Crystal, Case, Method, Remark, "Binding energy of occupied level 8, counted from the highest, with levels of like energy grouped [eV]", "Binding energy of occupied level 9, counted from the highest, with levels of like energy grouped [eV]", "Binding energy of occupied level 10, counted from the highest, with levels of like energy grouped [eV]", "Binding energy of occupied level 11, counted from the highest, with levels of like energy grouped [eV]", "Binding energy of occupied level 12, counted from the highest, with levels of like energy grouped [eV]", "Binding energy of occupied level 13, counted from the highest, with levels of like energy grouped [eV]"
gaseous ZnEt2(NMe3), name: diethyl(trimethylamine)zinc, G0W0@ωB97X-D3(BJ)//ωB97X-D3(BJ), not checked against measurements, 13.5, 13.5, 13.8, 13.9, 14.0, 14.3
gaseous In(allyl)3, name: tris(allyl)indium, G0W0@ωB97X-D3(BJ)//ωB97X-D3(BJ), not checked against measurements, 15.7, 18.2, 21.3, 23.7, 23.8, 24.7